- La3CuSiSe7 [No. 173], electron transport: HSE06 + spin-orbit coupling S (600 K, doping 1e+21 cm⁻³) -32 μV/K
- Sn2Sb2Te5 [No. 164], p-type transport: HSE06 + spin-orbit coupling S (600 K, doping 1e+21 cm⁻³) 63 μV/K
- CaPtP [No. 26], p-type transport: HSE06 + spin-orbit coupling S (600 K, doping 1e+19 cm⁻³) -2 μV/K
- La2MgSnO6 [R-3], electrons: HSE06 + spin-orbit coupling S (600 K, doping 1e+18 cm⁻³) -553 μV/K, S (600 K, doping 1e+19 cm⁻³) -357 μV/K, S (600 K, doping 1e+20 cm⁻³) -186 μV/K, S (600 K, doping 1e+21 cm⁻³) -82 μV/K
- SiC [P3m1], holes: r2SCAN + spin-orbit coupling S (600 K, doping 1e+20 cm⁻³) 294 μV/K
- BaCa(O2)2 [No. 2], p-type transport: HSE06 + spin-orbit coupling S (600 K, doping 1e+18 cm⁻³) 832 μV/K, S (600 K, doping 1e+19 cm⁻³) 633 μV/K, S (600 K, doping 1e+20 cm⁻³) 435 μV/K, S (600 K, doping 1e+21 cm⁻³) 243 μV/K
- ε-gallium selenide, p-type transport: r2SCAN + spin-orbit coupling S (600 K, doping 1e+21 cm⁻³) 42 μV/K
- ZnTiO3 (zinc metatitanate) [No. 167], p-type transport: HSE06 + spin-orbit coupling S (600 K, doping 1e+18 cm⁻³) 777 μV/K, S (600 K, doping 1e+19 cm⁻³) 579 μV/K, S (600 K, doping 1e+20 cm⁻³) 383 μV/K, S (600 K, doping 1e+21 cm⁻³) 203 μV/K
- Ba3SiO [No. 74], p-type transport: HSE06 + spin-orbit coupling S (600 K, doping 1e+18 cm⁻³) 242 μV/K, S (600 K, doping 1e+19 cm⁻³) 301 μV/K, S (600 K, doping 1e+20 cm⁻³) 161 μV/K, S (600 K, doping 1e+21 cm⁻³) 85 μV/K
- Li2CeP2 [P-3m1], electrons: HSE06 + spin-orbit coupling (remark: The electrons are so heavy that they may hop rather than move in bands, which the calculation assumes) S (600 K, doping 1e+18 cm⁻³) -847 μV/K, S (600 K, doping 1e+19 cm⁻³) -648 μV/K, S (600 K, doping 1e+20 cm⁻³) -451 μV/K, S (600 K, doping 1e+21 cm⁻³) -257 μV/K
- LuVO4 (lutetium orthovanadate) [No. 63], p-type transport: HSE06 + spin-orbit coupling S (600 K, doping 1e+18 cm⁻³) 753 μV/K, S (600 K, doping 1e+19 cm⁻³) 555 μV/K, S (600 K, doping 1e+20 cm⁻³) 357 μV/K, S (600 K, doping 1e+21 cm⁻³) 168 μV/K
- antifluorite magnesium plumbide, electron transport: HSE06 + spin-orbit coupling S (600 K, doping 1e+18 cm⁻³) -66 μV/K, S (600 K, doping 1e+19 cm⁻³) -69 μV/K, S (600 K, doping 1e+20 cm⁻³) -87 μV/K, S (600 K, doping 1e+21 cm⁻³) -77 μV/K
- hexagonal Rb3Bi, p-type transport: HSE06 + spin-orbit coupling S (600 K, doping 1e+20 cm⁻³) 3 μV/K
- tetragonal cesium bifluoride, p-type transport: HSE06 + spin-orbit coupling S (600 K, doping 1e+18 cm⁻³) 803 μV/K, S (600 K, doping 1e+19 cm⁻³) 605 μV/K, S (600 K, doping 1e+20 cm⁻³) 408 μV/K, S (600 K, doping 1e+21 cm⁻³) 222 μV/K
- YAg2ScO4 [No. 164], electron transport: r2SCAN + spin-orbit coupling S (600 K, doping 1e+21 cm⁻³) -57 μV/K
- Sb2SiTe4 [No. 166], p-type transport: HSE06 + spin-orbit coupling S (600 K, doping 1e+18 cm⁻³) 114 μV/K
- CdSb2O6 [No. 162], p-type transport: HSE06 + spin-orbit coupling S (600 K, doping 1e+18 cm⁻³) 877 μV/K, S (600 K, doping 1e+19 cm⁻³) 679 μV/K, S (600 K, doping 1e+20 cm⁻³) 480 μV/K, S (600 K, doping 1e+21 cm⁻³) 282 μV/K
- La6ZnGe2S14 [P3], electrons: HSE06 + spin-orbit coupling S (600 K, doping 1e+21 cm⁻³) -64 μV/K
- Ba3(BO3)P [No. 194], p-type transport: r2SCAN + spin-orbit coupling S (600 K, doping 1e+21 cm⁻³) 98 μV/K
- La2SnO2S3 [No. 62], electron transport: HSE06 + spin-orbit coupling S (600 K, doping 1e+18 cm⁻³) -518 μV/K, S (600 K, doping 1e+19 cm⁻³) -323 μV/K, S (600 K, doping 1e+20 cm⁻³) -150 μV/K, S (600 K, doping 1e+21 cm⁻³) -93 μV/K
- LiH2C5O4 [No. 2], p-type transport: HSE06 + spin-orbit coupling (remark: The holes are so heavy that they may hop rather than move in bands, which the calculation assumes) S (600 K, doping 1e+18 cm⁻³) 775 μV/K, S (600 K, doping 1e+19 cm⁻³) 576 μV/K, S (600 K, doping 1e+20 cm⁻³) 378 μV/K, S (600 K, doping 1e+21 cm⁻³) 175 μV/K
- Pd2As [Cmc21], electrons: r2SCAN + spin-orbit coupling (remark: The undoped crystal's own electrons and holes change the coefficient by 10 μV/K or more up to 10²¹ per cm³ at 300 K, up to 10²¹ at 600 K and up to 10²¹ at 900 K, and the second set's often at heavier doping and lower temperature too. Those values hang on the overlap, and on giving electrons and holes the same relaxation time. r2SCAN can close a real gap. HSE06 gives these bands no gap) S (600 K, doping 1e+20 cm⁻³) -5 μV/K
- Y3Rh9Sn3Si2 [P-62m], electrons: HSE06 + spin-orbit coupling S (600 K, doping 1e+18 cm⁻³) -8 μV/K, S (600 K, doping 1e+19 cm⁻³) -8 μV/K
- Sr2Mg2As3 [No. 12], electron transport: r2SCAN + spin-orbit coupling (remark: The undoped crystal's own electrons and holes change the coefficient by 10 μV/K or more up to 10¹⁸ per cm³ at 600 K and up to 10¹⁹ at 900 K, and the second set's often at heavier doping and lower temperature too. Those values hang on the gap, and on giving electrons and holes the same relaxation time. r2SCAN usually makes a gap too narrow. HSE06 gives these bands a gap of 1.00 eV) S (600 K, doping 1e+21 cm⁻³) -24 μV/K
- Y2WO6 (yttrium oxytungstate) [No. 19], p-type transport: HSE06 hybrid DFT (remark: The holes are so heavy that they may hop rather than move in bands, which the calculation assumes) S (600 K, doping 1e+18 cm⁻³) 772 μV/K, S (600 K, doping 1e+19 cm⁻³) 574 μV/K, S (600 K, doping 1e+20 cm⁻³) 376 μV/K, S (600 K, doping 1e+21 cm⁻³) 186 μV/K
- ThPSe [P4/nmm], holes: r2SCAN + spin-orbit coupling (remark: The undoped crystal's own electrons and holes change the coefficient by 10 μV/K or more up to 10²¹ per cm³ at 300 K, up to 10²¹ at 600 K and up to 10²¹ at 900 K, and the second set's often at heavier doping and lower temperature too. Those values hang on the overlap, and on giving electrons and holes the same relaxation time. r2SCAN can close a real gap) S (600 K, doping 1e+18 cm⁻³) 1 μV/K, S (600 K, doping 1e+19 cm⁻³) 1 μV/K, S (600 K, doping 1e+20 cm⁻³) 1 μV/K, S (600 K, doping 1e+21 cm⁻³) 3 μV/K
- AgRhS2 [No. 11], p-type transport: HSE06 + spin-orbit coupling S (600 K, doping 1e+18 cm⁻³) 765 μV/K, S (600 K, doping 1e+19 cm⁻³) 567 μV/K, S (600 K, doping 1e+20 cm⁻³) 369 μV/K, S (600 K, doping 1e+21 cm⁻³) 174 μV/K
- Co2PdNb4Se12 [No. 12], p-type transport: r2SCAN + spin-orbit coupling (remark: The undoped crystal's own electrons and holes change the coefficient by 10 μV/K or more up to 10²⁰ per cm³ at 300 K, up to 10²¹ at 600 K and up to 10²¹ at 900 K, and the second set's often at heavier doping and lower temperature too. Those values, of which some even have their sign reversed, hang on the overlap, and on giving electrons and holes the same relaxation time. r2SCAN can close a real gap) S (600 K, doping 1e+18 cm⁻³) -18 μV/K, S (600 K, doping 1e+19 cm⁻³) -17 μV/K
- Ba3LaScS6 [R-3c], electrons: r2SCAN + spin-orbit coupling S (600 K, doping 1e+21 cm⁻³) -110 μV/K
- AuSb2S2 [No. 11], electron transport: HSE06 + spin-orbit coupling S (600 K, doping 1e+18 cm⁻³) 4 μV/K, S (600 K, doping 1e+19 cm⁻³) 4 μV/K, S (600 K, doping 1e+20 cm⁻³) 4 μV/K
- Y2TeO6 [No. 19], electron transport: r2SCAN + spin-orbit coupling S (600 K, doping 1e+21 cm⁻³) -27 μV/K
- Sr8Cu3In4N5 [No. 71], p-type transport: r2SCAN + spin-orbit coupling (remark: The undoped crystal's own electrons and holes change the coefficient by 10 μV/K or more up to 10²⁰ per cm³ at 300 K, up to 10²¹ at 600 K and up to 10²¹ at 900 K, and the second set's often at heavier doping and lower temperature too. Those values, of which some even have their sign reversed, hang on the overlap, and on giving electrons and holes the same relaxation time. r2SCAN can close a real gap) S (600 K, doping 1e+18 cm⁻³) -4 μV/K, S (600 K, doping 1e+19 cm⁻³) -3 μV/K, S (600 K, doping 1e+20 cm⁻³) -1 μV/K, S (600 K, doping 1e+21 cm⁻³) 24 μV/K